Computed values

Q: What does DFT-r2SCAN give for a (101) slab of ZrSiO (P4/nmm) (slab: large)?
A: The DFT-r2SCAN adsorption energy of atomic hydrogen is -1.09 eV.

Task: estimate the r2SCAN+rVV10 result for the (010) surface of ZnBe3Te4 (Pmn21).
Answer: surface energy σ 0.50 J/m²

Task: estimate the DFT (LDA) result for a (112) slab of La₂Pt₅B₂ (P4/mmm).
Answer: surface energy σ 1.07 J/m²

Task: estimate the DFT-r2SCAN result for Ni₂Cu₅Sn₄Ge₂Sb₂ (P3̄m1).
Answer: crystal density 7.99 g/cm3, atomization energy per atom 3.63 eV per atom and density of states at the Fermi level 0.351 per eV per atom

Q: What does r2SCAN+rVV10 give for GaCrSe₃ (R3m)?
A: The crystal density is 5.35 g/cm3, the formation energy ΔEcp relative to the most competing phases is 19 meV per atom and the atomization energy per atom is 3.74 eV per atom.

Task: estimate the DFT-r2SCAN result for ScIn₂Te₄ (Cmmm).
Answer: G-modulus 22 GPa and elastic modulus (E) 55 GPa

Q: What does r2SCAN+rVV10 give for Sr2MgSb2 (P42/mcm)?
A: The K0 is 38 GPa.

Task: estimate the DFT-r2SCAN result for Be₂GeSiN₄ (I4̄).
Answer: G-modulus 170 GPa and elastic modulus (E) 407 GPa

Task: estimate the DFT-HSE06 result for Cs₂LiAlAs₂ (Cmce).
Answer: calculated lowest direct bandgap 1.96 eV

Task: estimate the DFT-r2SCAN result for Sb3AtI9Br5Cl18 (P1).
Answer: r2SCAN electronic dielectric constant 4.67

Task: estimate the the study of a defect (r2SCAN, against HSE06's band edges) result for interstitial F in wolframite-type GaTaO₄.
Answer: E_form (mid-gap Fermi level, growth conditions favoring the defect) 3.30 eV and E_f(F_i) at EF = E_VBM + Eg/2 with μ_F at its elemental value 0.53 eV

Q: What does r2SCAN+rVV10 give for a (211) slab of Ba₄Sb₂Te (I4̄2d) (remark: perhaps lowered by a distortion)?
A: The surface energy σ is 0.63 J/m².

Q: What does HSE06 with spin-orbit coupling give for orthorhombic Ag₂CdGeSe₄?
A: The calculated energy gap is 0.93 eV.

Task: estimate the DFT-r2SCAN result for Ti₈Pt₈GaGe₄Si₃ (I4̄m2).
Answer: volume 17.3 Å³ per atom

Task: estimate the DFT-HSE06 result for Na₃H₅Se₄O₁₆ (P1̄).
Answer: calculated lowest direct bandgap 5.89 eV

Task: estimate the DFT-r2SCAN result for La₁₂ZrPd₁₂Sn₁₁ (Amm2).
Answer: G-modulus 37 GPa and elastic modulus (E) 97 GPa